Calculated properties

As measured, ZnO (P63mc) has a band gap of 3.2 eV (wurtzite). According to PBE0@PBE, wurtzite zinc oxide has a theoretical smallest direct gap of 3.170 eV.